Calculated properties

[r2SCAN meta-GGA] elemental silicon in Fd-3m, #227, in uniaxial strain normal to (110), lateral lattice held: length of the most stretched Si–Si bond at 15% tensile strain = 2.564 Å, length of the most stretched Si–Si bond at 18% tensile strain = 2.612 Å, length of the most stretched Si–Si bond at 21% tensile strain = 2.660 Å, length of the most stretched Si–Si bond at 24% tensile strain = 2.710 Å, length of the most stretched Si–Si bond at 27% tensile strain = 2.765 Å, length of the most stretched Si–Si bond at 30% tensile strain = 2.816 Å